Calculated properties

HSE06 run on Ag1 Pt1 (space group P4/nmm), in the RuPt lattice (remark: without LO-TO splitting) finished: ω_max(Γ) = 254 cm^-1